First-principles data

Crystal  Symmetry  Case  Theory  Result
Sr₂IrPt₃Ga₄  C222  tin substitutional on gallium (SnGa) (site 3 of 3), 1 in 12  PBEsol  density of states within about 0.4 eV of the Fermi level 0.454 states/eV per atom
YZnIn₆  P4/mmm  -  LDA  density of states within about 0.4 eV of the Fermi level 0.505 states/eV per atom
A15 Nb₃Ge  -  antimony substitutional on niobium (SbNb), 1 in 24  PBEsol  density of states within about 0.4 eV of the Fermi level 0.849 states/eV per atom
HfBC  P-6m2  -  r²SCAN  density of states within about 0.4 eV of the Fermi level 0.309 states/eV per atom
Ca₈Pt₅Au  I-4  neutral missing calcium atom (VCa) (site 1 of 2), 28-atom cell  r²SCAN  density of states within about 0.4 eV of the Fermi level 0.366 states/eV per atom
In5Al2N3As4  R3m  -  r²SCAN  density of states within about 0.4 eV of the Fermi level 0.071 states/eV per atom
MnNi₆In  P4/mmm  -  r²SCAN  density of states within about 0.4 eV of the Fermi level 0.687 states/eV per atom; spin polarisation near the Fermi level -39.72 %; largest spin moment on one atom 3.613 μB
Ir₇Al  Fm-3m  mercury substitutional on aluminum (HgAl), 1 in 4  PBEsol+SOC  density of states within about 0.4 eV of the Fermi level 0.843 states/eV per atom